DFT results

Q: What does HSE06 give for LiSr4B3N6 (Im-3m)?
A: The net magnetic moment μ is 0.00 μB/atom.

Q: What does r2SCAN give for the (010) surface of Ba3PtN (Cmcm)?
A: The γ_surf is 0.29 J m⁻².

Q: What does r²SCAN+rVV10 give for Li2Mg5In2O9 (Cm)?
A: The net magnetic moment μ is 0.00 μB/atom.

Q: What does r²SCAN, with faces that a learned potential relaxed and DFT didn't give for LaRh (P63/mmc)?
A: The E_form of a 5 nm particle from MLFF-relaxed slabs not re-relaxed in DFT is -0.559 eV/atom.